According to r²SCAN+rVV10, harmonic, tetragonal Cd2 Cu1 Ga1 Te4 (I4̄2m, tetragonal) has a maximum phonon energy ħω_max (r²SCAN) of 204 cm-1, a max. imag. phonon freq. (r2SCAN, listed as negative, 0 if none) of 0 cm-1, a minimum optical phonon frequency at q = 0 (r2SCAN, imaginary given as negative) of 43 cm-1, a centroid of the Cu-projected phonon DOS calculated with r2SCAN of 117 cm-1, an RMS displacement of Cu along one axis at 0 K (r2SCAN) of 0.0543 Å and a mean force constant ⟨F⟩ of copper calculated with r²SCAN including van der Waals interactions of 59 N/m.